Computed values

| crystal | space group | functional | remark | Ni3Cu–Co3Cu mixing energy (R-3m endmembers as reference) [meV per atom] |
|---|---|---|---|---|
| Co2NiCu | C2/m | PBE | doubtful: it includes the strain energy of another functional's geometry | 19.94 |